Calculated properties

CaZn₃O₄ (I4̄2m, no. 121) was studied in DFT (PBEsol), where its effective mass of electrons equals 0.26 m_e. Within DFT-LDA, α-Ti (P63/mmc) is found to have an electronic density of states near the Fermi level (within about 0.2 eV) of 1.062 states/eV per atom and a mean magnitude of the group velocity on the Fermi surface of 2.739 10⁵ m/s.